According to r²SCAN+rVV10, SrAc2Bi9 (P4/mmm) has an elastic shear modulus of 17 GPa and a modulus of elasticity of 46 GPa.

At the r²SCAN+U level, kagome-staircase Mn3V2O8 shows an elastic shear modulus of 50 GPa and a modulus of elasticity of 132 GPa.

At the r2SCAN meta-GGA level, Fe4Al3 (P1) shows an elastic shear modulus of 62 GPa and a modulus of elasticity of 160 GPa.

According to r2SCAN meta-GGA, Hf3Fe8Sn (#160) has an elastic shear modulus of 87 GPa and a modulus of elasticity of 221 GPa.

At the r²SCAN+U level, Sr4Cu2O7 (#14) shows an elastic shear modulus of 59 GPa and a modulus of elasticity of 150 GPa.

According to r2SCAN meta-GGA, BaCuTe2 (#14) has an elastic shear modulus of 14 GPa and a modulus of elasticity of 36 GPa.

At the r2SCAN meta-GGA level, half-Heusler MgCuBi (F-43m) shows an elastic shear modulus of 34 GPa and a modulus of elasticity of 88 GPa.

According to r2SCAN meta-GGA, Ba2Nb2O7 (C2/m) has an elastic shear modulus of 15 GPa and a modulus of elasticity of 41 GPa.

According to r²SCAN+rVV10, Sc3VO6 (#206) has an elastic shear modulus of 86 GPa and a modulus of elasticity of 224 GPa.

At the r²SCAN+rVV10 level, Ag2MgGeSe4 (#7) shows an elastic shear modulus of 13 GPa and a modulus of elasticity of 36 GPa.

According to r2SCAN meta-GGA, Rb2HgSiSe4 (#121) has an elastic shear modulus of 11 GPa and a modulus of elasticity of 29 GPa.

According to r²SCAN+U, FeAlTiO5 (#12) has an elastic shear modulus of 85 GPa and a modulus of elasticity of 224 GPa.

According to r2SCAN meta-GGA, LuFe4B (P6/mmm) has an elastic shear modulus of 93 GPa and a modulus of elasticity of 235 GPa.

At the r2SCAN meta-GGA level, Sc5Ir3 (#193) shows an elastic shear modulus of 30 GPa and a modulus of elasticity of 82 GPa.

According to r2SCAN meta-GGA, Sc17Ir6MoO36 (#1) has an elastic shear modulus of 63 GPa and a modulus of elasticity of 171 GPa.

According to r2SCAN meta-GGA, Nd3Mg4Ga4 (#71) has an elastic shear modulus of 46 GPa and a modulus of elasticity of 109 GPa.

At the r2SCAN meta-GGA level, Y2Co2In (#71) shows an elastic shear modulus of 35 GPa and a modulus of elasticity of 91 GPa.

At the r2SCAN meta-GGA level, K2In4O7 (#162) shows an elastic shear modulus of 40 GPa and a modulus of elasticity of 105 GPa.

At the r²SCAN+U level, Ba4CaCu2Cr4F28 (#5) shows an elastic shear modulus of 20 GPa and a modulus of elasticity of 53 GPa.

According to r²SCAN+rVV10, Sr2Sc2Sn2O (#139) has an elastic shear modulus of 41 GPa and a modulus of elasticity of 100 GPa.

At the r²SCAN+rVV10 level, Y2Ag3Cd3 (#160) shows an elastic shear modulus of 23 GPa and a modulus of elasticity of 62 GPa.

At the r2SCAN meta-GGA level, Ca2PN3 (#36) shows an elastic shear modulus of 59 GPa and a modulus of elasticity of 153 GPa.

At the r²SCAN+rVV10 level, MgGa2GeN4 (Pmn21) shows an elastic shear modulus of 101 GPa and a modulus of elasticity of 257 GPa.

According to r2SCAN meta-GGA, cubic perovskite PbHfO3 has an elastic shear modulus of 94 GPa and a modulus of elasticity of 240 GPa.